| crystal | theory | remark | barrier height from the adsorbed reactant to the transition state [eV] |
|---|---|---|---|
| reaction SiH2OCH(CH2N(CH3)2)(CH3)* → SiHOCH(CH2N(CH3)2)(CH3)* + H* on Ni/Si-terminated NiSi(010) (axes b < a < c) | RPBE//rev-vdW-DF2 | further bonds break past the saddle | 0.21 |